Computed values

| compound | space group | case | method | remark | result |
|---|---|---|---|---|---|
| AgBS2 | R3m, rhombohedral | - | HSE06@PBE | - | calculated min. direct gap 1.486 eV |
| ZnMgTe2 | R3m, rhombohedral | external pressure of 1 GPa | PET-MAD-S 1.6 (machine-learned potential) | - | average volume per atom 30.3 Å³/atom |
| OsPSb | Pmn2_1, orthorhombic | - | PET-MAD-S 1.6 (machine-learned potential) | - | bulk modulus B0 148 GPa |
| ZrSn4S8Se2 | P3m1 | - | PBE+D3(BJ) | - | me* 0.58 m_e |
| Nb2ZrHfO8 | Pm, monoclinic | - | r2SCAN | doubtful: it includes the strain energy of another functional's geometry | E_form -3.18 eV per atom |
| defect chalcopyrite HgGa2Se4 | I-4 | - | PBEsol | - | average volume per atom 25.3 Å³/atom |
| Al8GaInSb10 | Cm, monoclinic | - | HSE06@PBE | - | calculated E_gap 1.36 eV |
| LiGd2Si3 | P6/mmm | - | PBE+U | - | magnetic moment 2.44 μ_B/atom |